DFT results

formula	system	theory	remark	²H quadrupole coupling constant C_Q [MHz]	quadrupole asymmetry parameter η
non-crystalline In–Ga–Zn oxide with [In]:[Ga]:[Zn] = 1:1:2	H atom (neighbours Zn at 1.58 Å (which has 3 O), In at 2.14 Å (5 O); nearest O at 2.38 and 2.67 Å) at an O vacancy holding one H (charge -1; as H on metal; the missing O was bonded to 1 In and 2 Zn; nearest metals Zn at 1.6 Å, Zn at 1.9 Å, In at 2.0 Å, Zn at 3.0 Å and Zn at 3.1 Å)	HSE06 on r2SCAN geometries	such values missed their lab check, which had only other elements; a learned potential made the glass; it may ionize in a larger cell; metals trap two of the electrons, and in HSE06 such forms are almost never as stable as charge +1	0.076	0.07
low-density amorphous structure of InGaZnO4 at 5.24 grams per cubic centimetre	H atom (of a hydroxyl; nearest O at 1.006 and 1.62 Å; its O has In at 2.12 Å (which has 4 O), In at 2.41 Å (6 O), In at 2.58 Å (5 O)) at an O vacancy holding two H (charge +2; as one H on metal and a hydroxyl; the missing O was bonded to 2 Ga and 1 Zn; nearest metals Ga at 1.9 Å, Ga at 1.9 Å, Zn at 2.6 Å, In at 3.6 Å and Ga at 3.8 Å)	r2SCAN meta-GGA	such values missed their lab check, which had only other elements; a learned potential made the glass	0.180	0.02
non-crystalline In–Ga–Zn oxide with [In]:[Ga]:[Zn] = 3:1:2	H atom (neighbours In at 1.84 Å (which has 4 O), In at 2.04 Å (5 O); nearest O at 2.76 and 2.77 Å) at an O vacancy holding two H (charge +2; as one H on metal and a hydroxyl; the missing O was bonded to 2 In, 1 Ga and 1 Zn; nearest metals In at 2.0 Å, In at 2.2 Å, Ga at 2.2 Å, Zn at 2.9 Å and Ga at 3.4 Å)	LAK on r2SCAN geometries	such values missed their lab check, which had only other elements; a learned potential made the glass	0.056	0.18
am-In2O3	H atom (of a hydroxyl; nearest O at 0.970 and 2.29 Å; its O has In at 2.23 Å (which has 6 O), In at 2.32 Å (6 O), In at 2.33 Å (6 O)) at interstitial H (charge +1; as a hydroxyl; nearest metals In at 2.5 Å, In at 2.6 Å, In at 2.7 Å, In at 2.8 Å and In at 3.0 Å)	LAK on r2SCAN geometries	such values missed their lab check, which had only other elements; a learned potential made the glass	0.290	0.03
non-crystalline In–Ga–Zn oxide with [In]:[Ga]:[Zn] = 1:3:6	H atom (neighbours Zn at 1.63 Å (which has 4 O), Zn at 1.71 Å (4 O); nearest O at 2.42 and 2.54 Å) at interstitial H (charge -1; as H on metal; nearest metals Zn at 1.6 Å, Zn at 1.7 Å, Ga at 2.3 Å, Zn at 2.8 Å and In at 3.1 Å)	HSE06 on r2SCAN geometries	such values missed their lab check, which had only other elements; a learned potential made the glass; usually not the lowest form at this charge	0.073	0.14
am-Ga2O3	H atom (neighbours Ga at 1.52 Å (which has 3 O); nearest O at 2.38 and 2.58 Å) at interstitial H (charge -1; as H on metal; nearest metals Ga at 1.5 Å, Ga at 2.9 Å, Ga at 2.9 Å, Ga at 3.0 Å and Ga at 3.0 Å)	HSE06 on r2SCAN geometries	such values missed their lab check, which had only other elements; a learned potential made the glass; usually not the lowest form at this charge; includes a lasting rearrangement of the glass	0.082	0.02